At the PBEsol level, interstitial B in zinc-blende ZnS (F-43m) (in the lowest form on its migration path) (remark: a rival form or path lies close; not checked against measurements) shows a ΔV_rel (q = +3, E_F = E_V) of 38.8 Å3 and a ΔV_rel (q = +3, E_F = E_C) of 65.0 Å3.

At the r2SCAN level, a Ga atom (bonded to 5 O; 3.68 Å from the defect) at an O vacancy (charge +2; the missing O was bonded to 1 In, 2 Ga and 1 Zn; nearest metals Zn at 2.2 Å, Ga at 2.3 Å, Ga at 2.4 Å, In at 2.5 Å and Zn at 3.4 Å) in amorphous indium gallium zinc oxide with an atomic ratio of In:Ga:Zn = 3:1:2 (remark: such values missed their lab check; a learned potential made the glass) shows a ⁷¹Ga C_Q of 14.3 MHz and an asymmetry η_Q of the quadrupole coupling tensor of 0.64.

At the G0W0@ωB97X-D3(BJ)//ωB97X-D3(BJ) level, gaseous PCl2(NEtMe) (name: dichloro(ethylmethylamino)phosphine) (remark: not checked against measurements) shows an electron binding energy of occupied level 16, numbered downward from the highest with degenerate levels taken together of 20.9 eV, an electron binding energy of occupied level 17, numbered downward from the highest with degenerate levels taken together of 22.8 eV, an electron binding energy of occupied level 18, numbered downward from the highest with degenerate levels taken together of 24.5 eV, an electron binding energy of occupied level 19, numbered downward from the highest with degenerate levels taken together of 24.7 eV, an electron binding energy of occupied level 20, numbered downward from the highest with degenerate levels taken together of 25.9 eV and an electron binding energy of occupied level 21, numbered downward from the highest with degenerate levels taken together of 29.0 eV.

At the r2SCAN level, O vacancy near the amorphous ZrO₂/amorphous Al₂O₃ interface (0.0 Å into the amorphous Al2O3 from interface 1, at a site bonded to 2 Al + 1 Zr, Fermi level at the VBM of amorphous ZrO2, against O2 molecules) (remark: one site in one model; a lower structure may be missing; not checked against measurements) shows a formation energy, charge state +2 of -1.38 eV.

At the rev-vdW-DF2 level, an ordered monolayer of the phosphonic acid C18H39O3P (R-PO(OH)2 → RPO3H* + ½ H2, R = octadecyl) on bare Ni(111) surface (3.21 molecules per nm², 1 per cell) shows a number of gauche defects in the tails of 0 per cell, an average number of bonds formed with the substrate of 2 per molecule and a bond length ⟨r(O_mol–Ni_surf)⟩ of 1.96 Å.

At the HSE06 on r2SCAN geometries level, an O atom (bonded to 3 Zn; to 4 Zn without the defect; 1.71 Å from the defect) at an O vacancy holding two H (charge +2; as one H on metal and a hydroxyl; the missing O was bonded to 4 Zn; nearest metals Zn at 1.9 Å, Zn at 2.0 Å, Zn at 2.2 Å, Zn at 2.4 Å and Zn at 2.7 Å) in a-InZnO (In:Zn = 1:5) (remark: such values missed their lab check; a learned potential made the glass) shows a ¹⁷O quadrupole coupling constant (C_Q) of 4.06 MHz.

According to ωB97M-V//r2SCAN+rVV10, the reaction Pb(CH3)* + F* + Al(CH3)3(g) → Pb(CH3)2* + AlF(CH3)2(g) at a top Pb atom (originally bonded to 7 F) on β-PbF₂ (111) facet (1.35 nm² cell) (remark: not checked against measurements; may include a rearrangement of the surface) has a reaction energy of ligand uptake of 0.49 eV.

At the LAK on r2SCAN geometries level, an O atom (bonded to 4 In; 2.76 Å from the defect) (the higher in coupling of 2 such) at an O vacancy (charge +2; the missing O was bonded to 4 In; nearest metals In at 2.3 Å, In at 2.4 Å, In at 2.5 Å, In at 2.8 Å and Zn at 3.4 Å) in a-InZnO (In:Zn = 2:1) (remark: such values missed their lab check; a learned potential made the glass) shows a ¹⁷O quadrupole coupling constant (C_Q) of -1.50 MHz.

According to r2SCAN with semicore states, an O atom (bonded to 2 In, 1 Ga and 1 Zn at 1.91 to 2.21 Å) in amorphous indium gallium zinc oxide with an atomic ratio of In:Ga:Zn = 3:1:1 (defect-free, quenched sample 5) (remark: such values missed their lab check; a learned potential made the glass) has a ¹⁷O quadrupole coupling constant (C_Q) of 3.06 MHz.

According to r2SCAN on HSE06 geometries, Y on Hf's site next to Zr on Hf's site in monoclinic HfO2 (P21/c) (charge 0, spin 1/2, about C1 symmetry, nucleus: O with 3 Hf at 2.04 to 2.16 Å, 2.74 Å from the atom with the most spin) (remark: in a test radical the isotropic part was over 25% off the all-electron value) has an isotropic ¹⁷O HFCC of -14.7 MHz and an anisotropic ¹⁷O hyperfine coupling constant b (A∥ = a + 2b) of -14.0 MHz.

According to RPBE//r2SCAN+rVV10, the etch step (*Ge)2(*GeH)Ge• + NF3(g) → (*Ge)2(*GeH)GeF + NF2(g) (the dangling bond taking F from NF3) on (100) germanium with a 2×1 dimer reconstruction and every dimer atom singly H-terminated (1.28 nm² cell) (remark: r2SCAN+rVV10 missed its lab check on barriers; semilocal DFT tends to lower or remove radicals' barriers) has an E_act (adsorbed reactants → TS) of 0.05 eV, a ΔE‡ measured from the separated reactants of 0.15 eV, an activation energy of the reverse reaction starting from the adsorbed products of 2.11 eV and an overall activation energy (maximum energy rise from any state to any later state, desorption included) of 0.15 eV.

According to r2SCAN, an Y-for-La substitution next to H in an interstitial position in hexagonal La₂O₃ (P3̄m1) (charge +1, atom: O with 1 H at 0.98 Å, 5 La at 2.71 to 2.93 Å, 1 O at 2.87 Å and 1 Y at 3.09 Å, 1.0 Å from the defect) has a QTAIM atomic charge of O in the ground state of -1.40 e and a shift in the QTAIM atomic charge of O from its value in the defect-free crystal of 0.04 e.

At the DD-PBE0 on HSE06 geometries level, a Ga-on-As antisite next to a Ga-on-As antisite in GaAs (charge +1, spin 1/2, about Cs symmetry, nucleus: Ga with 4 As at 2.44 to 2.45 Å, 5.72 Å from the atom with the most spin, mean of 2 alike) (remark: the ground state is unsure; the isotropic part lacks core polarization) shows an isotropic hf interaction constant a of ⁶⁹Ga of 26.1 MHz and a ⁶⁹Ga anisotropic hyperfine parameter b (A∥ = a + 2b) of 7.12 MHz.

According to PBEsol, the anatase phase of TiO₂ ((112) film at 0% biaxial strain, space group I41/amd, the ideal anatase cell's axes a ≤ b) (remark: the same calculation in r2SCAN+rVV10 missed its lab check; r2SCAN+rVV10 missed a lab check of how strain shifts anatase's soft mode) has a relative contribution of the soft mode to the lattice dielectric constant along a of 0.82 and a proportion of the ionic dielectric response along b arising from the soft phonon of 0.82.

At the r2SCAN+rVV10//rev-vdW-DF2 level, the reaction acac* → CH3C(CH)O* + CH3CO* on Al-terminated NiAl(100) (acac: acetylacetonate) (remark: the same calculation in rev-vdW-DF2 missed its lab check; the barrier may be too low, as DFT didn't follow the whole path) shows a forward activation barrier from the adsorbed reactant of 0.32 eV.

At the HSE06 level, an Y-for-Al substitution next to a N-site vacancy in AlN (charge -1, spin 1, about Cs symmetry, nucleus: N with 4 Al at 1.87 to 1.94 Å, 3.56 Å from the atom with the most spin, mean of 2 alike) (remark: the ground state is unsure) shows a net p-electron spin within the atom's projector augmented-wave sphere of 0.032 electrons.

At the harmonic transition-state theory on r2SCAN+rVV10//rev-vdW-DF2 level, the surface reaction Ir(CH₂CHCH₂)₂* + O* ⟶ Ir(CH₂CHCH₂)(CH₂CHCH)* + OH* on the Ir(100) slab (remark: the same calculation in rev-vdW-DF2 missed its lab check on barriers) shows a log10 k_fwd (s⁻¹ per site, unit coverages) at 200 °C of 6.1, a log10 k_fwd (s⁻¹ per site, unit coverages) at 300 °C of 7.2, a log10 k_fwd (s⁻¹ per site, unit coverages) at 400 °C of 8.0 and a log10 of the reverse rate constant in s⁻¹ at 300 °C, per site at unit coverages of 3.1.

At the r2SCAN level, interfacial Ge in the Cu(111)/Ti-TiN(111) coincidence interface (Ti-terminated TiN) (substituting on the most open Cu site, one solute atom per 0.66 nm², matched at 4:3 surface cells, rotated by 30°, TiN strained by -2.4% and -2.4%) (remark: not checked against measurements; an idealized interface, with no sites tried inside the TiN) shows an impurity segregation energy with respect to the substitutional position in bulk Cu (negative = attractive) of -0.39 eV.

At the DD-PBE0 on HSE06 geometries level, a Ga-for-Zr substitution next to a Nb-for-Zr substitution in monoclinic ZrO₂ (charge -1, spin 1/2, about C1 symmetry, nucleus: O with 3 Zr at 2.15 to 2.27 Å and 1 Nb at 2.25 Å, 2.25 Å from the atom with the most spin) shows an isotropic ¹⁷O HFCC of 0.84 MHz, an anisotropic ¹⁷O hyperfine coupling constant b (A∥ = a + 2b) of -2.49 MHz, a ¹⁷O nuclear quadrupole coupling e²Qq/h of 0.75 MHz and a Voronoi atomic spin population ρ of 0.021 electrons.

At the r2SCAN ΔSCF level, an O atom (neighbours Ga at 1.90 Å (which has 5 O), Ga at 1.91 Å (4 O), Ga at 1.92 Å (3 O); 2.62 Å from the defect) at an O vacancy holding one H (charge +1; as H on metal; the missing O was bonded to 1 In and 2 Ga; nearest metals Ga at 1.8 Å, In at 2.3 Å, Ga at 3.0 Å, Ga at 3.6 Å and Ga at 3.7 Å) in a-InGaO (In:Ga = 1:5) (remark: not checked against measurements; a learned potential made the glass; includes a lasting rearrangement of the glass; without the cell's charged background, about 0.2 eV higher per unit of positive charge) shows an O 1s chemical shift in binding energy, referenced to the average of all O sites in the defect-free film of 0.22 eV.

According to r2SCAN ΔSCF on r2SCAN+rVV10 geometries, a C atom (in C12H31MoN4, which has no bond to the surface; bonded to 3 H and N; C-N 1.45 Å) of reacted Mo(NtBu)2(NMe2)2 (turned into C12H31MoN4 (with H from the slab, with no bond to the surface)) on Ru(0001), with a full layer of H in fcc hollows (coverage 0.63 per nm²) (remark: not checked against measurements; other products may be lower) has an initial-state part of the C 1s shift (relative to C bonded to 3 H and N in gaseous Mo(NtBu)2(NMe2)2, after adding the adsorbate-free surface's work function) of 1.66 eV.

At the rev-vdW-DF2 level, the surface reaction CH₃CH₂OH(ads) + F(ads) → CH₃CH₂O(ads) + HF(ads) on Rh(111) bearing 9.9 preadsorbed F per nm² (1.01 nm² cell) shows an O–H distance in the transition state, breaking bond of 1.51 Å, a H-F bond length in the transition state (forming bond) of 1.00 Å, a ν‡ (magnitude of the imaginary frequency, fixed slab) of 101 cm^-1, a total net Bader charge of the adsorbed species in the TS geometry of -0.25 e and a zero-point energy correction to the forward activation energy of -0.07 eV.

According to r2SCAN, Y on Al's site in NbAl3 (I4/mmm) (the lowest of the inequivalent sites) has a q_Bader(Y) of 1.17 e, an Y site moment, m(Y) of 0 Bohr magnetons, a relaxation volume of 15.1 Å3, a minimum Y-Nb distance of 2.86 Å and a minimum Y-Al distance of 2.94 Å.

According to PBEsol, N on Se's site next to N on Se's site in 2H-WSe2 (P63/mmc) (2H polytype, at the measured lattice, charge 0, Cs symmetry) has a mean N–W bond length over 3 bonds for the other of the two N atoms in the defect of 2.007 Å and a mean separation of one of the defect's two nitrogen atoms from 3 neighbouring tungsten atoms of 2.007 Å.